| crystal | symmetry | system | method | result |
|---|---|---|---|---|
| Cs2Cu2Cl2IBr | Amm2 | +1.5% uniaxial strain along [001] | hybrid DFT (HSE06) | lowest zone-centre optic mode frequency (negative when imaginary) 36.19 cm-1 |
| indium gallium aluminum antimonide In2GaAlSb4 | Amm2 | - | DFT (r2SCAN) | a-axis length 4.489 Å; b 8.973 Å; cell parameter along the c axis 12.73 Å; calculated density 5.268 g/cm3; ⟨dNN⟩ 2.718 Å |
| hafnium germanate | Pmn21 | - | PET-OMat-S (machine-learned potential) | lowest zone-centre optic mode frequency (negative when imaginary) 89.51 cm-1; Tr(κL)/3 at 300 K 10.31 W/mK; orientation-averaged phonon thermal conductivity at 300 K for isotopically pure material 10.41 W/mK |
| TiGe | Cmcm | - | MS-B86bl | mean density of states in a window of roughly ±0.2 eV centred on EF 0.448 states/eV per atom |